* monoclinic HfInRh4Ti2 in C2/m, monoclinic: PET-OMAD-S (machine-learned potential) (remark: doubtful: the cell and its end members may not have kept one structure) alloy formation enthalpy from the R-3m parent compounds Hf3Rh4In and Ti3Rh4In 11.77 meV/atom